Simulation summary

amorphous SiOCN with 11 at.% H (Si$_{40}$O$_{40}$N$_{18}$C$_{10}$H$_{14}$ model), one CH4 molecule, at rest in the lowest-energy site of one cell, centered 2.76 Å from the nearest atom of the pristine glass, shortest H–H contact 2.24 Å
functional: r2SCAN+rVV10
remark: the glass is a bond-switching model
harmonic vibrational frequency of the guest's 7th highest mode with the glass atoms frozen: 1320 cm^-1
harmonic vibrational frequency of the guest's 8th highest mode with the glass atoms frozen: 1310 cm^-1
harmonic vibrational frequency of the guest's 9th highest mode with the glass atoms frozen: 1300 cm^-1
harmonic vibrational frequency of the guest's 10th highest mode with the glass atoms frozen: 190 cm^-1
harmonic vibrational frequency of the guest's 11th highest mode with the glass atoms frozen: 140 cm^-1
harmonic vibrational frequency of the guest's 12th highest mode with the glass atoms frozen: 100 cm^-1

HfO$_{2}$(001) (monoclinic, clean surface), ordered monolayer of the carboxylic acid C13H26O2 (R-COOH → RCOO* + H*, R = dodecyl, H* on a surface anion), 3.79 molecules/nm², 1 per cell
functional: optB88-vdW on rev-vdW-DF2 geometries
remark: not checked against measurements; includes a rearrangement of the surface
monolayer formation energy per molecule from the uncoated substrate and the vapor (negative values favorable): -3.84 eV

ZrF$_{4}$($\bar{1}$11) in the β phase, ligand transfer F* + HCl → Cl* + HF, which hands Cl to a top Zr atom (originally bonded to 6 F), surface unit cell of 1.80 nm²
functional: r2SCAN+rVV10
chlorine-zirconium distance in the transition-state geometry, for the bond that forms: 2.68 Å
hydrogen-fluorine distance in the transition-state geometry, for the bond that forms: 1.25 Å
hydrogen-chlorine distance in the transition-state geometry, for the bond that breaks: 1.46 Å
fluorine-zirconium distance in the transition-state geometry, for the bond that breaks: 2.08 Å
lower bound on the imaginary frequency of the first-order saddle point: 330 cm^-1

an α-In2Se3-type monolayer of Ga2Se3, at -1% biaxial strain, relaxed from a polar start, fourfold metal below and sixfold above
functional: DFT (PBEsol)
remark: not checked against measurements
a-axis lattice constant: 3.733 Å
thickness between the outermost atomic planes: 6.34 Å
height of the middle anion above the metals' mean: 0.373 Å
vertical electric polarisation P_2D (upwards taken as positive): -10.62 pC/m
electrostatic potential difference (top vacuum minus bottom vacuum): -1.199 V
mean in-plane 2D stress (positive if tensile): -1.32 N/m

bare W(110), reaction Si(nPr)(OMe)3 → Si(nPr)(OMe)2* + OMe* (Si(nPr)(OMe)3 = trimethoxy(propyl)silane), 1.13 nm² cell
functional: RPBE//r2SCAN+rVV10
remark: r2SCAN+rVV10 missed its lab check on barriers
E$_{TS}$ relative to the separated reactants: 0.23 eV

amorphous In-Zn oxide (In:Zn = 2:1), O atom (neighbours In at 2.10 Å (which has 6 O), Zn at 2.11 Å (5 O), In at 2.12 Å (6 O), In at 2.23 Å (4 O); 2.9 Å from the defect) at an O vacancy (charge +1; the missing O was bonded to 2 In and 1 Zn; nearest metals Zn at 2.0 Å, In at 2.0 Å, In at 2.0 Å, In at 3.6 Å and Zn at 3.6 Å)
functional: r2SCAN meta-GGA
remark: not checked against measurements; a learned potential made the glass; the structure isn't a minimum in HSE06; it may ionize in a larger cell; this form is never the stable one in HSE06
oxygen-17 isotropic hyperfine coupling (HFC): -72.0 MHz
smallest-magnitude principal component of the oxygen-17 hyperfine interaction: -59.0 MHz
principal ¹⁷O hyperfine coupling constant of intermediate magnitude: -60.0 MHz
largest-magnitude principal value of the ¹⁷O hyperfine tensor: -97.0 MHz

a Si dangling bond (backed by three C) near the interface of SiO2 on the polar faces of 4H-SiC, 0.8 Å into the 4H-SiC from interface 1, the Si face, (0001), of 4H-SiC against SiO2, total charge 0, reaction: Si• + HCl → Si-Cl + H
functional: HISS + transition-state theory with a kT/h prefactor
remark: one path at one site in one model; the released atom ends up bonded, not free; an end point may not be fully relaxed; the reactants have a lower arrangement; not checked against measurements
log10 of the ZPE-corrected forward rate constant in s⁻¹ at 125 °C: -4.8
log10 of the ZPE-corrected forward rate constant in s⁻¹ at 400 °C: 2.7

bond scission of adsorbed AlH(CH$_{3}$O) that gives AlH* and CH$_{3}$O* on the Al-terminated (110) surface of Al$_{3}$Ta
functional: RPBE//rev-vdW-DF2
remark: this method puts whole depositions too far uphill
surface reaction energy ΔE, each adsorbate in its own cell: 0.62 eV

adsorbate-free Pt(111), one impact of a neutral 6.8 eV Xe atom, impact at 30° to the surface normal on a slab at 0 K, incoming line at perpendicular distances of 1.76 and 1.02 Å from two uppermost Pt atoms
functional: r2SCAN molecular dynamics
remark: one trajectory, not a mean
max. Xe depth relative to the highest host atom (positive below, negative above): -1.72 Å
closest-approach distance r$_{min}$ of the projectile to any platinum atom: 2.23 Å
highest recoil energy among the slab's platinum atoms: 1.10 eV

amorphous InGaZnO$_{4}$ generated with a cooling rate of 3 K/ps, Ga atom (neighbours O at 1.82, 1.85 and 1.85 Å; H at 1.66 Å; nearest metal Zn at 3.02 Å; 1.66 Å from the defect) at an O vacancy holding two H (charge +2; as one H on metal and a hydroxyl; the missing O was bonded to 1 In, 1 Ga and 1 Zn; nearest metals In at 2.0 Å, Ga at 2.0 Å, Zn at 2.5 Å, Zn at 2.9 Å and Ga at 2.9 Å)
functional: HSE06 ΔSCF on r2SCAN geometries
remark: not checked against measurements; a learned potential made the glass; without the cell's charged background, about 0.2 eV higher per unit of positive charge
Ga 2p core-level shift (CLS) from the mean Ga binding energy in the pristine film: 0.40 eV

freestanding WSe$_{2}$ monolayer with adsorbed CHF$_{3}$, molecular adsorption, coverage 0.66 nm⁻²
functional: HSE06-D3//r2SCAN+rVV10
remark: not checked against measurements
adsorbate binding energy E$_{b}$ (more negative = stronger binding): -0.21 eV

c-silicon, interstitial H next to a lattice vacancy (H$_{i}$–Va$_{Si}$), lowest formation energy configuration for each q
functional: HSE06 hybrid DFT
remark: the spin is unsure
acceptor ionization energy (0/1-): 0.80 eV
dε(0/-1)/dP, referenced to the VBM: 12 meV/GPa
pressure coefficient of the depth of the (0/-1) charge transition level below the conduction band edge: -30 meV/GPa

RuCp2 adsorbate on the bare Ni(111) surface, molecular adsorption, coverage 1.20 nm⁻²
functional: r2SCAN+rVV10
remark: at best metastable, as a reacted form is lower in r2SCAN+rVV10
q$_{ads}$ (Bader, net): 0.03 e
adsorbate-induced work function change: -1.34 eV
absolute value of the Hirshfeld magnetic moment on the adsorbate: 0.04 μ_B

the reaction Rh(cod)(Cp)* + O* → Rh(Cp)* + cyclo[CH(O)CH2CH2CHCHCH2CH2CH]* on Rh(111), cod: 1,5-cyclooctadiene
functional: harmonic transition-state theory on r2SCAN+rVV10//rev-vdW-DF2
remark: the same calculation in rev-vdW-DF2 missed its lab check on barriers; the path may rise further; only an estimate, as no saddle converged; the slab's lower magnetic state isn't used
base-10 logarithm of the per-site forward rate constant in s⁻¹ at 200 °C and unit coverages: 0.9
base-10 logarithm of the per-site forward rate constant in s⁻¹ at 300 °C and unit coverages: 2.9
base-10 logarithm of the per-site forward rate constant in s⁻¹ at 400 °C and unit coverages: 4.3
log10(k$_{rev}$/s⁻¹) at 300 °C, per site at unit coverages: -3.7

molybdenum (Mo) (Im$\bar{3}$m, No. 229), diffusion of interstitial B, in 1 bar B$_{2}$H$_{6}$ + 1 bar H$_{2}$, dilute limit assumed, compound phases excluded
functional: r2SCAN + harmonic transition-state theory
remark: this method missed its lab check on diffusivities
log10 P (permeability in atoms/m/s, T = 100 °C): -11.7
log10 P (permeability in atoms/m/s, T = 400 °C): 5.9
log10 P (permeability in atoms/m/s, T = 800 °C): 14.1

YAl$_{3}$N$_{4}$ (Cm, No. 8), B on the Al site (B$_{Al}$), atomically ordered alloy, substitution at the 2a Wyckoff site, 4 neighbouring N atoms, average site–N distance 1.92 Å
functional: DD-RSH-CAM
remark: this charge state isn't settled
shortest B–N bond length, q = +4: 1.44 Å
Δr(B) from the lattice site, q = +4: 0.40 Å
shortest B–N bond length, q = +3: 1.46 Å
Δr(B) from the lattice site, q = +3: 0.35 Å
shortest B–N bond length, q = +1: 1.46 Å
Δr(B) from the lattice site, q = +1: 0.75 Å

Q³ α-cristobalite SiO$_{2}$(101) surface (4.9 SiOH nm⁻²), gain peak (mostly the symmetric C-H stretch of CH3 bonded to Ga) in the infrared difference spectrum (after less before, reacting groups only, field normal to the surface, 20 cm-1 line width) of the step O-H* + GaMe3 → O-GaMe2* + CH4, 1.6 nm² supercell
functional: r2SCAN+rVV10
remark: not checked against measurements; the product may have lower forms
IR intensity gain per cell, expressed as a single line of equal peak height: 3.2 km/mol

wurtzite gallium nitride, interstitial Ni (Ni$_{i}$), charge +2, spin 1, about C3v symmetry, nucleus: N with 4 Ga at 2.01 to 2.06 Å and 1 Ni at 2.08 Å, 2.08 Å from the atom with the most spin, mean of 3 alike
functional: r2SCAN on HSE06 geometries
¹⁴N nuclear quadrupole coupling constant: 0.89 MHz
atomic spin population (Voronoi partitioning): 0.069 electrons

pristine (100) face of TiN, ordered monolayer of the carboxylic acid C5H10O2 (R-COOH → RCOO* + ½ H2, R = butyl), 3.2 molecules/nm², 2 per cell
functional: rev-vdW-DF2
number of gauche torsions along the tails, N$_{g}$: 0 per cell
average number of bonds between adsorbate and surface, N$_{b}$: 2 per molecule
average O(molecule)–Ti(surface) bond distance: 2.08 Å

SiI(ads) + H(ads) → HI(ads) + Si(ads) on Si-terminated TaSi$_{2}$(10$\bar{1}$2)
functional: harmonic transition-state theory on r2SCAN+rVV10//rev-vdW-DF2
remark: the same calculation in rev-vdW-DF2 missed its lab check on barriers; the saddle is mainly another motion than the bond's breaking
base-10 logarithm of the per-site forward rate constant in s⁻¹ at 200 °C and unit coverages: -7.8
base-10 logarithm of the per-site forward rate constant in s⁻¹ at 300 °C and unit coverages: -3.9
base-10 logarithm of the per-site forward rate constant in s⁻¹ at 400 °C and unit coverages: -1.1
log10(k$_{rev}$/s⁻¹) at 300 °C, per site at unit coverages: 8.8

free-standing 2H-MoSe$_{2}$ monolayer with Ti at the Mo site
functional: r2SCAN+rVV10
remark: a lower bound, as the guest's own compounds aren't counted; not checked against measurements
neutral defect formation energy under Mo-rich conditions, with μ_Ti referenced to hcp Ti: -0.44 eV
neutral defect formation energy under Se-rich conditions, with μ_Ti referenced to hcp Ti: -2.48 eV

a single Ru adatom at an A step (with a square microfacet), with Ti in every third site of its edge, of Ru(0001)
functional: transition-state theory on r2SCAN+rVV10 with PBEsol's prefactor
remark: this method missed its lab check on barriers; the adatom is metastable, as it's lower once it enters or rearranges the surface; the slab's magnetism may be an artefact; the added element's arrangement is assumed
adatom jump rate per path on the terrace at 25 °C: 1500 s⁻¹
adatom jump rate per path on the terrace at 100 °C: 120000 s⁻¹
adatom jump rate per path on the terrace at 250 °C: 1.6e+07 s⁻¹
adatom jump rate per path on the terrace at 400 °C: 2.4e+08 s⁻¹

amorphous InGaO_x (In/Ga = 3/1), O atom (bonded to 4 In at 2.09 to 2.46 Å), pristine, quenched model 2
functional: r2SCAN with semicore states
remark: such values missed their lab check; a learned potential made the glass
¹⁷O C_Q: 1.34 MHz

5-atom Cu nucleus on a Co(0001) substrate, most stable three-dimensional or standing geometry
functional: RPBE
minimum Cu–Cu distance within the cluster: 2.48 Å
shortest distance to a surface Co atom: 2.45 Å
cluster charge by Bader (QTAIM) partitioning: -0.05 e
sum of the Hirshfeld spin moments of the cluster atoms: 0.0 μ_B
cluster adhesion energy referenced to the unrelaxed gas-phase cluster in its supported shape (positive means bound): 6.52 eV

one Ca atom on free-standing graphene with a six-atom hole (one ring) whose 6 rim atoms are replaced by N
functional: r2SCAN+rVV10
remark: not checked against measurements; the atom falls into the opening, which then holds it; leaving the opening costs more
penetration barrier through the sheet from the landing site: 0.00 eV

the gas-phase reaction Fe(CO)4(CNMe) → Fe(CO)4 + CNMe, CNMe: methyl isocyanide
functional: ωB97M(2)//PBE0-D3(BJ)
remark: this method missed its lab check; far from the other functionals; a ground state's spin is unsure
bond dissociation energy at 298 K (as an enthalpy): 278.9 kJ/mol

Zr substituting for Ni at the Σ9 (221)[1-10] symmetric tilt grain boundary in CsCl-type NiAl, one solute atom per 0.74 nm²
functional: DFT (PBEsol)
remark: not checked against measurements; a lower, rearranged form isn't counted; the cut leaves faces that lie above the crystal's plain ones
effect of solute on work of separation, per solute atom, Rice-Wang (positive = cohesion-enhancing, negative = embrittling), without solute rearrangement to other surface sites: -1.19 eV

reaction P(OH)$_{2}$(g) → P(OH)(g) + OH(g)
functional: PBE0-D3(BJ)//ωB97X-D3(BJ)
remark: not checked against measurements
bond dissociation energy at 0 K: 3.99 eV

periclase (magnesium oxide), vacant Mg site next to N on the O site (Va$_{Mg}$–N$_{O}$), charge -2, spin 1/2, about C4v symmetry, nucleus: O with 6 Mg at 2.07 to 2.13 Å, 3.01 Å from the atom with the most spin, mean of 4 alike
functional: HSE06 hybrid DFT
¹⁷O HFC principal value A$_{ii}$ (lowest in magnitude): 1.51 MHz
¹⁷O principal hyperfine coupling constant (middle by magnitude): 1.92 MHz
largest-magnitude principal value of the ¹⁷O hyperfine tensor: 2.03 MHz
A$_{iso}$^core(¹⁷O): -0.12 MHz

alpha-Rh$_{2}$As
functional: RPBE
remark: not checked against measurements
squared free-carrier (Drude) plasma energy: 35.1 eV²

P21/c Hf$_{0.5}$Zr$_{0.5}$O$_{2}$ co-doped with 12.5% Al and 6.25% Si on the cation sublattice, charge-compensated by vacancies on 3.12% of O sites, zero pressure, one Hf$_{13}$Zr$_{13}$Al$_{4}$Si$_{2}$O$_{62}$ SQS
functional: DFT (PBEsol)
orientationally averaged static dielectric constant, clamped cell: 18.1
smallest principal value of ε$_{r}$^S (static): 16.1
second-largest principal static permittivity at constant strain: 19.0
ε$_{max}$^S (static, largest principal value): 19.3

N-substituted SrTiO$_{3}$ perovskite (2 N replacing O, 1 O vacancy, 4-f.u. cell), most stable configuration found, fully relaxed, P1 symmetry, pseudocubic a ≤ b ≤ c
functional: r2SCAN+rVV10
remark: not checked against measurements; omits the quantum motion that keeps real SrTiO3 non-polar; includes local shifts around the defects
mean polar displacement Δ_Ti along a: 0.003 Å
avg. Ti polar shift ∥ b: 0.082 Å
mean polar off-centring of titanium along the c axis: 0.015 Å